| crystal | system | theory | remark | result |
|---|---|---|---|---|
| m-ZrO2 (001) slab in vacuum (P21/c, 6 cation layers) | 2×1 cell, bare, doped with 1 Ce for Zr per 54 Å² cell, dopants in the second cation layer | r²SCAN+rVV10 | not checked against measurements | solution energy per Ce, taking up fluorite CeO2 and giving off monoclinic ZrO2 0.178 eV per Ce; doping-induced change in the vacuum level difference (dopant-side surface minus opposite surface) 0.08 eV |
| freestanding Hf0.5Zr0.5O2 membrane with (101) faces and 6 cation layers, derived from the tetragonal P42/nmc polymorph | indexed on a 3.6 × 3.6 × 5.2 Å cell, Hf and Zr in alternate planes, bare, doped with 1 Ce for Hf per 45 Å² cell, dopants in the middle layers | LDA on r²SCAN+rVV10 geometries | not checked against measurements | solution energy per Ce, taking up fluorite CeO2 and giving off monoclinic HfO2 0.220 eV per Ce; magnitude of the doping-induced change in the vacuum-level step 0.00 eV |
| m-HfO2 (001) slab in vacuum (P21/c, 6 cation layers) | 2×1 cell, bare, doped with 1 Ce for Hf per 53 Å² cell, dopants in the outermost cation layer | LDA on r²SCAN+rVV10 geometries | not checked against measurements | solution energy per Ce, taking up fluorite CeO2 and giving off monoclinic HfO2 -0.463 eV per Ce; doping-induced change in the vacuum level difference (dopant-side surface minus opposite surface) -0.68 eV |